{"compound": "ZnInGaO4", "space_group": "R3m", "system": "substitutional H impurity at the O site, ordered model, (1 Ga + 3 Zn)-coordinated O site, charge +1", "method": "GGA-PBEsol", "d(H–Zn) for the 3 closest Zn atoms [angstrom]": 1.90, "H–Zn bond-stretching force constant (3 nearest Zn neighbours) [eV/Å²]": 0.1, "shortest H–Ga interatomic distance [angstrom]": 2.68, "H–Ga stretching force constant for the nearest Ga atom [eV/Å²]": -0.4}
{"compound": "hydroxylated (101) surface of α-cristobalite SiO2, 4.9 OH nm⁻², all single silanols", "system": "reaction O-WF5* + H2O → O-WF4(OH)* + HF (co-reactant's ligand exchange; following O-H* + WF6 → O-WF5* + HF; the grafted W is bonded to one O of the surface), 1.63 nm² cell", "method": "transition-state theory on RPBE//r2SCAN+rVV10", "remark": "r2SCAN+rVV10 missed its lab check on barriers", "base-10 logarithm of the per-site rate (s⁻¹, per free site) of barrier crossing from the gas at 1 Torr and 100 °C": -12.0, "base-10 logarithm of the per-site rate (s⁻¹, per free site) of barrier crossing from the gas at 1 Torr and 200 °C": -9.5, "base-10 logarithm of the per-site rate (s⁻¹, per free site) of barrier crossing from the gas at 1 Torr and 300 °C": -7.8, "base-10 logarithm of the per-site rate (s⁻¹, per free site) of barrier crossing from the gas at 1 Torr and 400 °C": -6.7, "lg(k/s⁻¹), adsorbed state → TS, at 100 °C": -5.5, "lg(k/s⁻¹), adsorbed state → TS, at 200 °C": -2.1}
{"compound": "a-HfO2 with a surface OH coverage of 6.7 per nm²", "system": "reaction MoOF4 → MoOF3* + F*, 1.19 nm² cell, gas at 10 Pa", "method": "transition-state theory on optB88-vdW//r2SCAN+rVV10", "remark": "r2SCAN+rVV10 missed its lab check on sticking probabilities; a higher saddle may lie on the way; includes a rearrangement of the surface; one patch of a glass that a learned potential made; other bonds change too; the adsorbed molecule has a nearly broken bond; the product can fall back, so it assumes a further step that takes 1 s", "log10 of the site-normalised net rate (s⁻¹) at 150 °C, parallel reactions not considered": -2.8, "log10 of the site-normalised net rate (s⁻¹) at 250 °C, parallel reactions not considered": -2.4, "log10 of the site-normalised net rate (s⁻¹) at 350 °C, parallel reactions not considered": -2.1, "log10 of the site-normalised net rate (s⁻¹) at 450 °C, parallel reactions not considered": -2.0}